DFT results

1. α-cristobalite SiO2(101) surface with 4.9 single silanol groups per nm², band of the O-H stretch of OH bonded to Ga and Si (one mode per cell) at the reacting site after the step Ga-O-H* + HfCl4 → Ga-O-HfCl3* + HCl (earlier: GaMe3 binds at O-H and loses Me as CH4, then H2O replaces the grafted group's Me with OH, releasing CH4 (twice)), 1.6 nm² cell: DFT-PBEsol (remark: such values missed their lab check in r2SCAN+rVV10; another conformer than in r2SCAN+rVV10; the product may have lower forms) band position (harmonic approximation) 3605 1/cm